DFT results

When Mo2PbCaO8 (I-4) is calculated with DFT-LDA, the hole eff. mass (directional harmonic avg.) is 1.684 mₑ and the enthalpy of mixing ΔH_mix from the I41/a end members CaMoO4 and PbMoO4 is 12.10 meV atom⁻¹. When ZnSr3O4 (I-42m) is calculated with DFT (PBEsol), the hole eff. mass (directional harmonic avg.) is 4.065 mₑ. We ran optPBE-vdW on AlIn4AgSe8 (P-42m) and found that its hole eff. mass (directional harmonic avg.) is 1.046 mₑ. When CdKF2Br (P4/mmm) is calculated with DFT-LDA, the hole eff. mass (directional harmonic avg.) is 0.591 mₑ. When PbZrCa2O6 (R3) is calculated with r2SCAN meta-GGA (remark: doubtful), the hole eff. mass (directional harmonic avg.) is 2.376 mₑ. When SnIrTiLi (F-43m) is calculated with r2SCAN meta-GGA, the hole eff. mass (directional harmonic avg.) is 0.770 mₑ. When Ge6S2Te3Se (Cm) is calculated with DFT (PBEsol) (remark: doubtful), the hole eff. mass (directional harmonic avg.) is 0.092 mₑ. When Be3ZnSeTe3 (Pm) is calculated with DFT (PBEsol), the hole eff. mass (directional harmonic avg.) is 0.271 mₑ. We ran r2SCAN meta-GGA on Al2InSc2N5 (C2/m) and found that its hole eff. mass (directional harmonic avg.) is 0.609 mₑ. We ran DFT (PBEsol) on CdKSbI5Br (P1) (remark: doubtful) and found that its hole eff. mass (directional harmonic avg.) is 1.813 mₑ. When MoRb2F4Br2 (I4/mmm) is calculated with DFT (PBEsol) (remark: doubtful), the hole eff. mass (directional harmonic avg.) is 2.560 mₑ. When PbZr3Ba4O12 (Im-3m) is calculated with r2SCAN meta-GGA (remark: doubtful), the hole eff. mass (directional harmonic avg.) is 1.286 mₑ. When Cu2InPSe4 (I-42m) is calculated with HLE17, the hole eff. mass (directional harmonic avg.) is 1.597 mₑ. We ran vdW-DF3-opt1 on NaAgCaPbCl6 (R3) (remark: doubtful) and found that its hole eff. mass (directional harmonic avg.) is 6.074 mₑ. We ran WC on Ba2SiGeO6 (P2_1) and found that its hole eff. mass (directional harmonic avg.) is 4.591 mₑ. We ran LMBJ on CdPSeS2 (C2/m) (remark: doubtful) and found that its hole eff. mass (directional harmonic avg.) is 1.031 mₑ. When BiAsSeTe2 (P2/m) is calculated with TASK, the hole eff. mass (directional harmonic avg.) is 0.293 mₑ. When AuGeP (R3m) is calculated with DFT (PBEsol), the hole eff. mass (directional harmonic avg.) is 0.262 mₑ, the Voigt–Reuss–Hill shear modulus is 34.40 GPa, the polycrystalline Young's modulus (Hill) is 89.61 GPa, the elastic stiffness c11 is 107.5 GPa and the elastic stiffness c12 is 25.47 GPa. When Ga5P4Sb (I-4) is calculated with DFT-LDA, the hole eff. mass (directional harmonic avg.) is 0.163 mₑ. When Cu2SrTe2 (P-3m1) is calculated with DFT-LDA, the hole eff. mass (directional harmonic avg.) is 0.203 mₑ. When Ga2Al2As3Sb (Fmm2) is calculated with AK13, the hole eff. mass (directional harmonic avg.) is 0.233 mₑ. We ran r2SCAN meta-GGA on La4Ti4SiGeO18 (Cm) (remark: doubtful) and found that its hole eff. mass (directional harmonic avg.) is 2.812 mₑ. We ran r2SCAN meta-GGA on Be2Cd6Se5Te3 (P3m1) and found that its hole eff. mass (directional harmonic avg.) is 0.313 mₑ. When TiCdTeO6 (P312) is calculated with DFT (PBEsol) (remark: doubtful), the hole eff. mass (directional harmonic avg.) is 1.942 mₑ.